At the DFT-r2SCAN level, TiNb₃Mo₄ in #47 shows an E_form of -0.10 eV/atom.